Computed values

Within HSE06, W3VC2N2 (#166) is found to have a calculated band gap of 0.00 eV.
TiReSn2S8 (C2/m) was studied in HSE06, where its calculated band gap equals 0.00 eV.